Calculated properties

Interstitial ruthenium in monoclinic BiSbTe₃ (P2/m) (an ordered alloy) was studied in HSE, where its distance from the Ru atom to its nearest neighbour, Te (charge +2) equals 2.70 Å, its distance from the Ru atom to its nearest neighbour, Sb (charge +1) equals 2.72 Å, its distance from the Ru atom to its nearest neighbour, Sb (charge 0) equals 2.62 Å and its distance from the Ru atom to its nearest neighbour, Sb (charge -2) equals 2.46 Å.